- NbW2MoS8 [Pmm2], Bi substituting for W (site 2 of 2), 1 in 4: PET-OMat-S (machine-learned potential) (remark: doubtful: it includes the strain energy of another functional's geometry) substitutional energy 5.55 eV
- Ta2Sn3Se10 [P-3m1, no. 164]: DFT (LDA) electronic density of states near the Fermi level (within about 0.4 eV) 0.294 states/eV per atom
- La5PdCu2 [Fmmm, no. 69], substitutional Au impurity at the Pd site (Au_Pd), 1 out of 4: PET-OMAD-S (machine-learned potential) substitutional energy -0.09 eV
- NbWS3Se, Bi substituting for Se in a sheet, 1 in 6: r2SCAN+SOC (remark: doubtful) WF 5.90 eV
- Y6FeSb2 [P-62m, no. 189], substitutional Sn impurity at the Sb site (Sn_Sb), dopant: Sn, 16.7%: HISS electronic density of states near the Fermi level (within about 0.4 eV) 0.438 states/eV per atom, degree of spin polarisation around EF 17.16 %, total magnetization of the cell 7.495 μ_B, maximum site-projected spin moment 2.723 μ_B
- GdAgSi [P-62m, no. 189]: DFT-PBEsol formation energy -0.65 eV atom⁻¹
- TiCrCo2 [P4/mmm, no. 123], neutral Cr on the Ti site (Cr_Ti), 32-atom supercell: DFT-r2SCAN (remark: doubtful) electronic density of states near the Fermi level (within about 0.4 eV) 0.510 states/eV per atom, degree of spin polarisation around EF 69.39 %, total magnetization of the cell 34.93 μ_B, maximum site-projected spin moment 2.469 μ_B
- orthorhombic perovskite zinc metagermanate, substitutional Pt impurity at the Zn site (Pt_Zn), 1 out of 8: HISS calculated largest spacing between adjacent energy levels near the Fermi level 2.896 eV, calculated ε(lowest unoccupied) − ε(highest occupied) 2.896 eV
- PdZn5, (010) slab, ca. 12 Å thick, outermost zinc exchanged for cadmium: DFT-HSE06 calculated Eg 0.00 eV
- Ti3TaCo8 [R3m, no. 160], neutral Co vacancy defect (Vac_Co) (site 4 of 4), 36-atom supercell: DFT-r2SCAN (remark: doubtful) electronic density of states near the Fermi level (within about 0.4 eV) 1.161 states/eV per atom, degree of spin polarisation around EF -24.08 %, total magnetization of the cell 23.36 μ_B, maximum site-projected spin moment 1.606 μ_B
- Ni2B [Fm-3m], (111) surface, 8.3 Å film: DFT (LDA) electronic density of states near the Fermi level (within about 0.2 eV) 0.346 states/eV per atom
- Y2Ni2Te (11-20) surface [P-6m2, no. 187], 6.0-Å-thick slab: DFT-PBEsol WF 3.76 eV